Simulation summary

When substitutional germanium complexed with the silicon self-interstitial in silicon (charge +1, spin 1/2, about Cs symmetry, nucleus: Si with 4 Si at 2.35 to 2.37 Å, 4.47 Å from the atom with the most spin) is calculated with r2SCAN on HSE06 geometries (remark: this charge is never the stable one), the ∫(ρ↑ − ρ↓) dV over the atom's Voronoi cell is 0.025 electrons.